Computed values

| formula | space group | case | functional | remark | result |
|---|---|---|---|---|---|
| InGaZnO4 | P2/m | Li_{Zn}–F_{O} pair, Ga and Zn ordered in rows, charge +1, spin 1/2, on the O site with 3 In and 1 Zn at a mean 2.12 Å, about Cs symmetry, nucleus: Zn with 4 O at 1.93 to 1.98 Å, 2.53 Å from the atom with the most spin | DD-PBE0 on HSE06 geometries | the isotropic part lacks core polarization | ⁶⁷Zn isotropic hyperfine interaction A_iso -18.0 MHz; Zn-67 anisotropic HFCC A_dip (A∥ = A_iso + 2A_dip) 2.20 MHz |
| low quartz (SiO2) | - | Se_{O}, spin state with total moment 1 μB for defect charge +1 and 0 μB for defect charge 0 | r²SCAN | such values missed their lab check | E_rel (q = +1, from the q = 0 geometry) 0.92 eV; Huang-Rhys parameter for charge state +1, from the relaxed geometry of charge state 0 18; ħω_eff, charge state q = +1, along the +1/0 configuration coordinate 39 meV; E_rel (q = 0, from the q = +1 geometry) 0.98 eV; Huang-Rhys parameter for charge state 0, from the relaxed geometry of charge state +1 18; ħω_eff, charge state q = 0, along the +1/0 configuration coordinate 43 meV |